Ba2TiOF6 (Cc), Ba vacancy, site 4a at 0 0.12 0
functional: DFT-HSE06
transition level ε(+1/+2) measured from the VBM: 0.96 eV
transition level ε(+1/+2) measured down from the CBM: 4.91 eV
transition level ε(0/+1) measured from the VBM: 1.42 eV
transition level ε(0/+1) measured down from the CBM: 4.44 eV
transition level ε(-2/0) measured from the VBM: 1.98 eV
transition level ε(-2/0) measured down from the CBM: 3.89 eV